DFT results

[GGA-PBE] PbI₂ in P4₂/mnm, #136, (001) facet, thickness t = 11.8 Å: ionization energy = 5.9 eV
[DFT-LDA] Sb₂S₃, 2D form: ionization energy = 5.4 eV
[HSE06@PBE] MgZnO₂ in R3̄m, #166, (101̄0) facet, thickness t = 3.5 Å: ionization energy = 6.8 eV
[r²SCAN] InSb, (110) film, about 11 Å thick, with P for the outermost Sb: ionization energy = 4.9 eV
[r²SCAN] In₆PN₅ in P31m, #157, (101̄0) facet, thickness t = 16.4 Å: ionization energy = 5.1 eV
[DFT-LDA] Sc₂S₂Se in I4̄m2, #119, (100) facet, thickness t = 7.5 Å: ionization energy = 5.9 eV
[HSE06@PBE] Cd₃SeTe₂ in P3m1, #156, (112̄0) facet, thickness t = 4.6 Å: ionization energy = 6.0 eV
[DFT-LDA] rutile SnO₂, (001) facet, thickness t = 8.0 Å: ionization energy = 6.6 eV; vs experiment: SnO2 (P42/mnm): ionisation energy 7.9 eV (valence band maximum relative to vacuum)
[GGA-PBE] Ga6TeS2Se3, sheet (remark: doubtful): ionization energy = 5.8 eV
[revPBE] cubic Ag2O in Pn-3m, (111) surface, 10.9 Å film: ionization energy = 4.9 eV
[LAK] Li4NH in I41/a, (110) surface, 8.5 Å film: ionization energy = 3.6 eV
[r²SCAN] Cd₂MgSe₃ in I4̄m2, #119, (100) facet, thickness t = 10.7 Å: ionization energy = 6.1 eV
[PBE+D3(BJ)] NbS₂Cl₂ in C2/m, #12, 2D form, layer number N = 1: ionization energy = 5.6 eV
[GGA-PBEsol] GeSi₄C in P3m1, #156, (112̄0) facet, thickness t = 3.6 Å: ionization energy = 5.0 eV
[GGA-PBE] InGaAlSb3 in P3m1, (11-20) surface, 8.9 Å film: ionization energy = 4.6 eV
[HSEsol] CuPt-ordered InGaAs2 in R3m, (11-20) surface, 8.4 Å film: ionization energy = 5.4 eV
[GGA-PBE] NaYS2 in R-3m, (11-20) surface, 3.9 Å film: ionization energy = 5.6 eV
[GGA-PBE] InGaAlAs₃, slab cut parallel to the (112̄0) plane, ≈8-Å-thick layer, indices in the ordered crystal's lattice basis: ionization energy = 5.0 eV
[SCAN] MoSSe in P3̄m1, #164, 2D form, layer number N = 1 (remark: doubtful): ionization energy = 5.5 eV
[GGA-PBE] Cs₂SnBr₂I₄ in I4/mmm, #139, (101) facet, thickness t = 20.5 Å: ionization energy = 5.7 eV
[GGA-PBEsol] SnPt2S3Se3, neutral Se vacancy (site 3 of 3) in a sheet, 27-atom cell: ionization energy = 5.3 eV
[GGA-PBE] cubic Na₂S, (111) facet, thickness t = 3.8 Å: ionization energy = 4.0 eV
[HSE03] Pb5S2Se2Te in R-3m, (11-20) surface, 8.6 Å film: ionization energy = 4.9 eV
[r2SCAN+D4] Ga2TeSe in R3m, sheet, 3 layers (remark: doubtful): ionization energy = 4.6 eV
[r²SCAN] LaSiGeTaO₈ in I4̄m2, #119, (100) facet, thickness t = 6.9 Å: ionization energy = 7.4 eV
[GGA-PBEsol] MgCdTe₂ in R3m, #160, (112̄0) facet, thickness t = 6.9 Å: ionization energy = 5.5 eV
[BLYP] zinc-blende SiGe, (110) facet, H-capped slab of thickness 7.9 Å: ionization energy = 4.5 eV
[SCAN] rutile GeO2 in P42/mnm, (001) surface, 8.7 Å film: ionization energy = 7.4 eV
[optB88-vdW] Sc₂In₂AlN₅ in Imm2, #44, (010) facet, thickness t = 4.5 Å: ionization energy = 4.5 eV
[HSE] hexagonal-diamond Ge in P63/mmc, (10-10) surface, 10.4 Å film, hydrogen-capped: ionization energy = 4.7 eV
[WC] W₂MoS₆ in Cm, #8, 2D form, number of layers: 2 (remark: doubtful): ionization energy = 5.3 eV
[GGA-PBE] alumotantite (AlTaO₄), (010) facet, thickness t = 11.3 Å: ionization energy = 7.0 eV